{"compound": "monoclinic ZrO2", "system": "Sr substitutional on Zr (Sr_Zr), total magnetic moment 1 μB for q = -1 and 0 μB for q = -2", "method": "DD-r2SCAN", "remark": "one charge is never the lowest (negative U); such values missed their lab check", "effective phonon energy (charge -1, along the -1/-2 configuration coordinate) [meV]": 36, "relaxation energy (charge -2, from the geometry of charge -1) [eV]": 1.70, "Huang Rhys factor (charge -2, from the geometry of charge -1)": 42, "effective phonon energy (charge -2, along the -1/-2 configuration coordinate) [meV]": 36, "emission width at 0 K (electron capture at charge -1) [eV]": 0.68}